In2AlN3 (Cmc21), Al vacancy by r2SCAN with HSE06 band edges (remark: further charges may be stable) -> unpaired electron count at charge +3 0.00, unpaired electron count at charge +2 1, unpaired electron count at charge +1 0.00, unpaired electron count at charge -1 2, unpaired electron count at charge -2 1